According to r2SCAN+rVV10, a pristine free-standing h-BN monolayer with one Ar atom on its surface (at the penetration transition state) (remark: bonds of the sheet break open) has a calculated zone-center energy gap in a periodic sheet of 72 atoms of 2.79 eV.
According to transition-state theory on r2SCAN+rVV10, a single Cu adatom on Ag(111) (remark: this method missed its lab check on barriers) has a surface-diffusion hop rate per path, lowest-barrier direction, 25 °C of 8.5e+10 s⁻¹.
According to r2SCAN+rVV10, the reaction Fe* + 2 Cl* + 2 PMe3(g) → Fe vacancy + FeCl2(PMe3)2(g) at a top Fe atom (originally bonded to 5 Cl) on FeCl2(10-14) slab (surface unit cell of 1.50 nm²) (remark: not checked against measurements; includes a rearrangement of the surface; the vacancy's form may be peculiar to r2SCAN+rVV10) has a net reaction energy per atom removed of -0.39 eV.
At the hybrid DFT (HSE06) level, monoclinic P21/c Hf0.5Zr0.5O2 with 18.8% cation-site In doping and 4.69% of O sites vacant for charge compensation (zero external stress, random alloy modelled by one Hf13Zr13In6O61 SQS) (remark: not checked against measurements) shows a calculated band-gap energy (counting any defect levels) of 5.06 eV.